Computed values

Formula & Case & Method & Remark & Calculated largest gap near EF [eV] & Calculated energy of the lowest unoccupied state relative to the highest occupied state [eV] \\
\hline
pyrochlore In₂Si₂O₇ & arsenic-for-oxygen substitution (4-fold site), 1/28 substitution & HSE06 hybrid DFT & doubtful & 1.259 & 1.259 \\